Calculated properties

Si(100)-(2×1):H with one H bonded to each Si of every dimer, band of the rock of CH3 bonded to C (mixed with the C-C stretch of CH3 bonded to C; rock of CH3 bonded to N; the 2nd highest in wavenumber of 4 such; 4 modes per cell) at the reacting site after the step Si-H* + Hf(NEtMe)4 → Si-Hf(NEtMe)3* + HNEtMe, 1.2 nm² supercell by rev-vdW-DF2 (remark: the product may have lower forms) => intensity-weighted band centre (harmonic) 1048 cm^-1
β-Si3N4(0001) with 6.0 NH2/nm² and 6.0 NH/nm², gain peak (mostly the antisymmetric deformation of CH3 bonded to N; the lower in wavenumber of 2 such) in the infrared difference spectrum (after less before, reacting groups only, field normal to the surface, 20 cm-1 line width) of the step N-H* + SiMe3(NMe2) → N-SiMe2(NMe2)* + CH4, 1.5 nm² supercell by r2SCAN+rVV10 (remark: such values missed their lab check in r2SCAN+rVV10; the product may have lower forms) => ν̃_harm 1461 cm^-1
baddeleyite (zirconium(IV) oxide), (H_i–N_O) defect complex, charge 0, at a 3-fold site of O, C1 symmetry, local vibrational mode: the highest of 2, mainly a stretch of N-H by HSE06 at r2SCAN's lattice => ν_harm 3412 cm^-1
monoclinic hafnium(IV) oxide, (Ti_Hf–C_O) defect complex, charge +4, at a 3-fold site of O, C1 symmetry, local vibrational mode: the 2nd highest of 3, mainly a stretch of O-C by PBEsol at r2SCAN's lattice (remark: its lab check passed, but had no case like this) => ν_harm 1141 cm^-1
(101) facet of SiO2 (α-cristobalite) terminated by NH2 at an areal density of 4.9 nm⁻², band of the scissor of NH2 bonded to Si (7 modes per cell) at the reacting site before the step N-H* + HfCl4 → N-HfCl3* + HCl, 1.6 nm² supercell by GGA-PBEsol (remark: such values missed their lab check in r2SCAN+rVV10; one of several forms of this termination) => intensity-weighted band centre (harmonic) 1519 cm^-1
α-aluminum(III) oxide, (O_i–O_i) defect complex, charge 0, C2 symmetry, local vibrational mode: the 3rd highest of 4 found about its light atoms, mostly of atoms other than the defect's O and O by PBEsol at r2SCAN's lattice (remark: its lab check passed, but had no case like this; the structure may be metastable in r2SCAN) => ν_harm 902 cm^-1
4H-carborundum, (N_i–H_i) defect complex, 4H polytype, charge +1, Cs symmetry, local vibrational mode: the 3rd highest of 5, mainly a stretch of C-N by HSE06 at r2SCAN's lattice => ν_harm 1434 cm^-1
AlN(10-10), with one NH2 on each top Al and one H on each top N, gain peak (mostly the symmetric N-H stretch of weakly hydrogen-bonded NH2 bonded to Al; the lower in wavenumber of 2 such) in the infrared difference spectrum (after less before, reacting groups only, field normal to the surface, 20 cm-1 line width) of the step N-H* + MoO2Cl2 → N-MoO2Cl* + HCl, 0.9 nm² cell by r2SCAN+rVV10 (remark: the product may have lower forms) => ν̃_harm 3434 cm^-1
clean Si0.25Ge0.75(001)-2×1, band of the Si-H stretch of SiH bonded to two Ge and Si (one mode per cell) at the reacting site after the step SiH4(g) → SiH3* + H* (at the two atoms of one dimer (bare Si and bare Si)), 2.5 nm² supercell by rev-vdW-DF2 (remark: the product may have lower forms) => ν̃_harm 2065 cm^-1
gaseous OsH2⁻, quartet, anion of: osmium dihydride by ωB97X-D3(BJ) => mode 1 harmonic frequency (4 modes sorted low to high) 138 cm^-1, mode 2 harmonic frequency (4 modes sorted low to high) 140 cm^-1, mode 3 harmonic frequency (4 modes sorted low to high) 1515 cm^-1, mode 4 harmonic frequency (4 modes sorted low to high) 1829 cm^-1
gaseous SbFCl⁻, singlet, anion of: chlorofluoroantimony by ωB97X-D3(BJ) (remark: a ground state's spin is unsure) => mode 1 harmonic frequency (3 modes sorted low to high) 144 cm^-1, mode 2 harmonic frequency (3 modes sorted low to high) 305 cm^-1, mode 3 harmonic frequency (3 modes sorted low to high) 517 cm^-1